TM run on LaYAgAl (No. 99), In incorporated on the Al sublattice (In_Al), 1 in 8 finished: density of states N(E) averaged over approximately E_F ± 0.4 eV = 0.753 states/eV per atom
HSE12s run on Ca2Rh4InSb3 (No. 21), Pb incorporated on the Sb sublattice (Pb_Sb) (4-fold site), 1 in 9 finished: density of states N(E) averaged over approximately E_F ± 0.4 eV = 0.470 states/eV per atom